Computed values

crystal; space group; case; theory; remark; result; observed
Cr₃Si₈W; C222; -; SevenNet-l3i5 (machine-learned potential); -; θD^el 496.1 K; -
Br₂CY₂; R-3m; +1.2% [11-20]/[0001] shear strain; r2SCAN+rVV10; -; "elastic strain energy 0.109 meV/atom; shearing stress 0.122 GPa"; -
Cs3Rb5S4; Pm; -; r²SCAN; without LO-TO splitting; highest phonon wavenumber at q = 0 (without LO–TO splitting) 187 cm^-1; -
AlAs₃B₃Sb; Pm; -; AM05; doubtful; effective mass of electrons 0.29 m_0; -
GeSi2C3; P3m1; on the lattice of TiSi2C3; HISS; -; calculated Eg^dir 4.611 eV; -
TiTa2Nb3; P4/mmm; -; GGA-PBEsol; without LO-TO splitting; highest phonon wavenumber at q = 0 (without LO–TO splitting) 209 cm^-1; -
AgTe₂Y; P-3m1; -; WC; -; effective mass of electrons 0.48 m_0; -
PdTiZr; P4/mmm; -; SevenNet-l3i5 (machine-learned potential); -; "second-order elastic constant C44 42.72 GPa; ν_VRH 0.390; longitudinal sound velocity vl (polycrystalline) 4.879 km/s; polycrystalline shear wave velocity 2.071 km/s; θD^el 264.8 K"; -
Cu₂GeTe₃; Imm2; +2% (010) biaxial strain; PET-MAD-S 1.6 (machine-learned potential); -; "elastic strain energy 6.496 meV/atom; average of the two in-plane principal stresses (tension taken as positive) 1.895 GPa"; -
Ag₂HgS₂Se₂Sn; Fmm2; -2.4% (001) biaxial strain; GGA-PBEsol; without LO-TO splitting; highest phonon wavenumber at q = 0 (without LO–TO splitting) 314 cm^-1; -
CCr₂NTi₂; Imma; -; MACE-MPA-0 (machine-learned potential); -; mean atomic volume 10.6 Å3/atom; -
PtRu; P4/nmm; -; r²SCAN; -; "basal-plane ρλ 4.574 10⁻¹⁶ Ω m²; ρλ figure of merit for c-axis transport 9.696 10⁻¹⁶ Ω m²"; -
Au₃La₂Zn; Pmm2; -; MACE-MPA-0 (machine-learned potential); -; min. optical phonon freq. at Γ (imag. as negative) 43.42 cm^-1; -
Ca2IrO3; Immm; -; GGA-PBEsol; -; calculated bandgap 0.00 eV; -
BiI₆KSr; P312; -; WC; -; bulk modulus K 9 GPa; -
AlGaPbTe₄; P4/nbm; -; r²SCAN; without LO-TO splitting; highest phonon wavenumber at q = 0 (without LO–TO splitting) 335 cm^-1; -
AuAsO4; C2/c; -; r²SCAN; -; mean atomic volume 15.3 Å3/atom; -
GaIn₃SSe₃; Cm; P = 2 GPa; r2SCAN0; -; calculated Eg^dir 2.194 eV; -
zinc-blende SeZn; -; [001] axis strained uniaxially by +3%; GW (G0W0@HSE06); -; calculated Eg^dir 2.819 eV; unstrained SeZn (zincblende, F-43m): band gap = 2.67 eV
NiPdTe₄; P2/m; +2.25% [001]/[010] shear strain; LDA; -; "density of states within about 0.2 eV of the Fermi energy 0.456 states/eV per atom; elastic strain energy 1.697 meV/atom; shearing stress 1.062 GPa"; -
Al₉Ni₂Sr; P6/mmm; -; MACE-MPA-0 (machine-learned potential); -; enthalpy of formation -0.36 eV atom⁻¹; -
NbRu2In; Fm-3m; -; rev-vdW-DF2; -; density of states within about 0.2 eV of the Fermi energy 0.113 states/eV per atom; -
CuPt₇; Fm-3m; -; GGA-PBEsol; doubtful; density of states within about 0.2 eV of the Fermi energy 1.260 states/eV per atom; -
CdClO₂P; P2₁/m; -; PBE0; -; calculated bandgap 3.92 eV; -
As₂S₅SeSn₃; P1; +1% (010) biaxial strain; PET-OMAD-S (machine-learned potential); without LO-TO splitting; highest phonon wavenumber at q = 0 (without LO–TO splitting) 340 cm^-1; -
Au2ZnSiTe4; I-42m; -; r²SCAN; -; "lattice parameter a 6.131 angstrom; c lattice constant 12.51 angstrom; crystal density 7.045 g/cc; nearest-neighbor distance averaged over all atoms 2.622 angstrom; average bond length from Au to its 4 closest atoms 2.714 angstrom"; -
Mg2Cd4TeSSe4; C2/m; -; r²SCAN; -; maximum zone-centre phonon frequency ω_max of the modelled cell 230.3 cm^-1; -
BIn₃N₃P; P3m1; +2% (11-20) biaxial strain, out-of-plane dimension fixed; optB88-vdW; -; "elastic strain energy 11.20 meV/atom; average of the two in-plane principal stresses (tension taken as positive) 5.508 GPa"; -
Na2TlInI4; P2/m; -; GGA-PBEsol; -; "hole conductivity effective mass (directional harmonic mean) 0.658 m_0; Hill-averaged shear modulus GH 7.33 GPa; E_VRH 19.29 GPa; ν_VRH 0.315; longitudinal sound velocity vl (polycrystalline) 2.346 km/s"; -
Ge₂N₈SiSn₃; R3m; P = 3 GPa; HSE12; -; calculated Eg^dir 2.445 eV; -
γ-AlTi; P4/mmm; +2.4% [001]/[110] shear strain; GGA-PBEsol; -; "density of states within about 0.2 eV of the Fermi energy 0.925 states/eV per atom; mean magnitude of the group velocity on the Fermi surface 3.616 10⁵ m/s; elastic strain energy 3.426 meV/atom; shearing stress 2.894 GPa"; -
CuMo₂Nb; P4/mmm; -; HISS; -; calculated bandgap 0.00 eV; -